Simulation summary

| Crystal | System | Theory | Result |
|---|---|---|---|
| gaseous Rh(CO)⁻ | singlet, anion of: carbonylrhodium | ωB97X-D3(BJ) | d(Rh–C) 1.723 Å |
| exit-channel complex of the gas-phase Rh(CH2CHCH2)(CO)2 + SiH2Cl2 → RhCl(CO)2 + SiH2ClCH2CHCH2 ligand exchange | spin multiplicity 1 | ωB97X-D3(BJ) | rhodium–carbon distance for the bond that the reaction cleaves 2.27 Å; Rh-C MBO (bond broken on reaction) 0.85; silicon–chlorine distance for the bond that the reaction cleaves 3.87 Å; Si-Cl MBO (bond broken on reaction) 0.00; Rh-Cl bond distance (bond that forms during the reaction) 2.33 Å; Mayer bond index of the Rh-Cl bond that the reaction creates 0.75 |